First-principles data

## trigonal Mg2VO3 (magnesium vanadium oxide) (No. 164), temperature: 300, grain: 50, mass of: V, mass: 24.3
Boltzmann equation in r²SCAN+U, with V's mass set to 24.3 results
mean width of the phonons, as a share of their frequency, at 300 K by the Boltzmann equation in r2SCAN+U, with one element's mass changed: 0.50 %
share of the lattice thermal conductivity that is tunnelling between modes at 300 K by the Boltzmann equation in r2SCAN+U, with one element's mass changed: 0.79 %
share of the heat-carrying phonons' scattering that is by four-phonon collisions at 300 K by the Boltzmann equation in r2SCAN+U, with one element's mass changed: 9.6 %
free path beyond which half of the heat is carried at 300 K by the Boltzmann equation in r2SCAN+U, with one element's mass changed: 31.0 nm

## cubic MgMo2O4 (magnesium molybdenum oxide) (No. 227), temperature: 300, mass of: Mg, mass: 200.0
Boltzmann equation in r²SCAN+U, with Mg's mass set to 200 results
mean width of the phonons, as a share of their frequency, at 300 K by the Boltzmann equation in r2SCAN+U, with one element's mass changed: 0.69 %
share of the lattice thermal conductivity that is tunnelling between modes at 300 K by the Boltzmann equation in r2SCAN+U, with one element's mass changed: 1.66 %
share of the heat-carrying phonons' scattering that is by four-phonon collisions at 300 K by the Boltzmann equation in r2SCAN+U, with one element's mass changed: 12.2 %
free path beyond which half of the heat is carried at 300 K by the Boltzmann equation in r2SCAN+U, with one element's mass changed: 131.0 nm

## trigonal LaBiMn4O12 (lanthanum bismuth manganese oxide) (No. 162), temperature: 300, mass of: La, mass: 209.0
Boltzmann equation in r²SCAN+U, with La's mass set to 209 results
mean width of the phonons, as a share of their frequency, at 300 K by the Boltzmann equation in r2SCAN+U, with one element's mass changed: 0.91 %
share of the lattice thermal conductivity that is tunnelling between modes at 300 K by the Boltzmann equation in r2SCAN+U, with one element's mass changed: 4.19 %
share of the heat-carrying phonons' scattering that is by four-phonon collisions at 300 K by the Boltzmann equation in r2SCAN+U, with one element's mass changed: 4.7 %
free path beyond which half of the heat is carried at 300 K by the Boltzmann equation in r2SCAN+U, with one element's mass changed: 32.6 nm

## delafossite CuFeO2 (R-3m), temperature: 300, mass of: Cu, mass: 16.0
Boltzmann equation in r²SCAN+U, with Cu's mass set to 16 results
mean width of the phonons, as a share of their frequency, at 300 K by the Boltzmann equation in r2SCAN+U, with one element's mass changed: 1.80 %
share of the lattice thermal conductivity that is tunnelling between modes at 300 K by the Boltzmann equation in r2SCAN+U, with one element's mass changed: 1.00 %
share of the heat-carrying phonons' scattering that is by four-phonon collisions at 300 K by the Boltzmann equation in r2SCAN+U, with one element's mass changed: 14.0 %
free path beyond which half of the heat is carried at 300 K by the Boltzmann equation in r2SCAN+U, with one element's mass changed: 117.1 nm

## rhombohedral Na4Cu3FeO8 (sodium copper iron oxide) (No. 166), temperature: 300, mass of: Fe, mass: 12.0
Boltzmann equation in r²SCAN+U, with Fe's mass set to 12 results
mean width of the phonons, as a share of their frequency, at 300 K by the Boltzmann equation in r2SCAN+U, with one element's mass changed: 1.13 %
share of the heat-carrying phonons' scattering that is by four-phonon collisions at 300 K by the Boltzmann equation in r2SCAN+U, with one element's mass changed: 4.8 %
free path beyond which half of the heat is carried at 300 K by the Boltzmann equation in r2SCAN+U, with one element's mass changed: 35.4 nm

## double perovskite Lu2NiMnO6, temperature: 300, mass of: O, mass: 4.0
Boltzmann equation in r²SCAN+U, with O's mass set to 4 results
mean width of the phonons, as a share of their frequency, at 300 K by the Boltzmann equation in r2SCAN+U, with one element's mass changed: 1.51 %
share of the lattice thermal conductivity that is tunnelling between modes at 300 K by the Boltzmann equation in r2SCAN+U, with one element's mass changed: 2.12 %
share of the heat-carrying phonons' scattering that is by four-phonon collisions at 300 K by the Boltzmann equation in r2SCAN+U, with one element's mass changed: 12.0 %
free path beyond which half of the heat is carried at 300 K by the Boltzmann equation in r2SCAN+U, with one element's mass changed: 123.0 nm

## NiGeTeO6 (P312), temperature: 300, mass of: Ge, mass: 47.9
Boltzmann equation in r²SCAN+U, with Ge's mass set to 47.9 results
mean width of the phonons, as a share of their frequency, at 300 K by the Boltzmann equation in r2SCAN+U, with one element's mass changed: 1.01 %
share of the lattice thermal conductivity that is tunnelling between modes at 300 K by the Boltzmann equation in r2SCAN+U, with one element's mass changed: 1.48 %
share of the heat-carrying phonons' scattering that is by four-phonon collisions at 300 K by the Boltzmann equation in r2SCAN+U, with one element's mass changed: 4.2 %
free path beyond which half of the heat is carried at 300 K by the Boltzmann equation in r2SCAN+U, with one element's mass changed: 53.9 nm

## double perovskite Tb2NiMnO6, temperature: 300, grain: 50, mass of: Tb, mass: 45.0
Boltzmann equation in r²SCAN+U, with Tb's mass set to 45 results
mean width of the phonons, as a share of their frequency, at 300 K by the Boltzmann equation in r2SCAN+U, with one element's mass changed: 1.30 %
share of the lattice thermal conductivity that is tunnelling between modes at 300 K by the Boltzmann equation in r2SCAN+U, with one element's mass changed: 6.00 %
share of the heat-carrying phonons' scattering that is by four-phonon collisions at 300 K by the Boltzmann equation in r2SCAN+U, with one element's mass changed: 5.0 %
free path beyond which half of the heat is carried at 300 K by the Boltzmann equation in r2SCAN+U, with one element's mass changed: 32.3 nm

## orthorhombic MnPd3O6 (manganese palladium oxide) (No. 65), temperature: 300, mass of: O, mass: 32.0
Boltzmann equation in r²SCAN+U, with O's mass set to 32 results
mean width of the phonons, as a share of their frequency, at 300 K by the Boltzmann equation in r2SCAN+U, with one element's mass changed: 0.91 %
share of the lattice thermal conductivity that is tunnelling between modes at 300 K by the Boltzmann equation in r2SCAN+U, with one element's mass changed: 1.67 %
share of the heat-carrying phonons' scattering that is by four-phonon collisions at 300 K by the Boltzmann equation in r2SCAN+U, with one element's mass changed: 7.5 %
free path beyond which half of the heat is carried at 300 K by the Boltzmann equation in r2SCAN+U, with one element's mass changed: 59.5 nm

## hexagonal Ba2CrNbO6 (barium chromium niobium oxide) (No. 194), temperature: 300, mass of: Ba, mass: 300.0
Boltzmann equation in r²SCAN+U, with Ba's mass set to 300 results
mean width of the phonons, as a share of their frequency, at 300 K by the Boltzmann equation in r2SCAN+U, with one element's mass changed: 1.57 %
share of the lattice thermal conductivity that is tunnelling between modes at 300 K by the Boltzmann equation in r2SCAN+U, with one element's mass changed: 10.99 %
share of the heat-carrying phonons' scattering that is by four-phonon collisions at 300 K by the Boltzmann equation in r2SCAN+U, with one element's mass changed: 5.9 %
free path beyond which half of the heat is carried at 300 K by the Boltzmann equation in r2SCAN+U, with one element's mass changed: 91.9 nm

## NiFe2O4 (P4122), temperature: 300, mass of: Ni, mass: 180.0
Boltzmann equation in r²SCAN+U, with Ni's mass set to 180 results
mean width of the phonons, as a share of their frequency, at 300 K by the Boltzmann equation in r2SCAN+U, with one element's mass changed: 1.40 %
share of the lattice thermal conductivity that is tunnelling between modes at 300 K by the Boltzmann equation in r2SCAN+U, with one element's mass changed: 2.00 %
share of the heat-carrying phonons' scattering that is by four-phonon collisions at 300 K by the Boltzmann equation in r2SCAN+U, with one element's mass changed: 4.0 %
free path beyond which half of the heat is carried at 300 K by the Boltzmann equation in r2SCAN+U, with one element's mass changed: 276.6 nm

## triclinic BiMnVO5 (bismuth manganese vanadium oxide) (No. 2), temperature: 300, mass of: Bi, mass: 55.0
Boltzmann equation in r²SCAN+U, with Bi's mass set to 55 results
mean width of the phonons, as a share of their frequency, at 300 K by the Boltzmann equation in r2SCAN+U, with one element's mass changed: 2.99 %
share of the lattice thermal conductivity that is tunnelling between modes at 300 K by the Boltzmann equation in r2SCAN+U, with one element's mass changed: 10.90 %
share of the heat-carrying phonons' scattering that is by four-phonon collisions at 300 K by the Boltzmann equation in r2SCAN+U, with one element's mass changed: 7.1 %
free path beyond which half of the heat is carried at 300 K by the Boltzmann equation in r2SCAN+U, with one element's mass changed: 28.2 nm